We ran BSE on r²SCAN on orthorhombic CsNaY3O2F9 in Amm2, #38 and found that its linear dichroism of the O K edge is 17.31 Mb and its depth of the O K edge's first peak under the conduction band by the Bethe-Salpeter equation is 5.7 eV.
We ran r²SCAN+U on Cu2MgTiO4 in C2/m and found that its density is 4.82 g/cm³ and its energy above competing phases is 25 meV/atom.